Simulation summary

AuScSn$_2$O$_6$ in No. 25, at 5 GPa | PET-MAD-S 1.6 (machine-learned potential) | atomic volume: 12.7 Å³ per atom